DFT results

When tetragonal intermetallic Ti₃MoCu₂ (P4/mmm) is calculated with PBEsol, the compression modulus is 152 GPa.

We ran PBEsol on orthorhombic HfCdCu₂Se₂Te₂ (Fmm2) (+1% (001) biaxial strain) (remark: doubtful) and found that its direction-averaged optical dielectric constant is 10.81 and its mean long-wavelength refractive index is 3.288.

When rhombohedral HfSn₂SiO₆ (R3) is calculated with evGW0@r2SCAN, the calculated lowest direct bandgap is 4.832 eV.

We ran r²SCAN on hexagonal cesium potassium palladium germanide (CsKPdGe₂) (P-6m2) (-1% (10-10) biaxial strain) and found that its elastic strain energy is 2.231 meV atom⁻¹ and its direction-averaged in-plane stress σip (positive for tension) is -0.860 GPa.

We ran r²SCAN on rhombohedral Sc₂B₂AlN₅ (R3m) (remark: without LO-TO splitting) and found that its top zone-centre optical mode is 846 cm-1.

When trigonal indium aluminum nitride (In₅AlN₆) (P3m1) is calculated with r²SCAN, the average volume per atom is 14.7 Å3/atom.

When tetragonal intermetallic Pd₂AuIn (P4/mmm) is calculated with PBEsol, the enthalpy of formation is -0.46 eV/atom.

When rhombohedral Al₂In₂As₃Sb (R3m) (uniaxial [1-100] strain of +2%) is calculated with PET-OMat-S (machine-learned potential), the elastic strain energy is 2.263 meV atom⁻¹ and the longitudinal stress in uniaxial tension (+) or compression (−) is 1.289 GPa.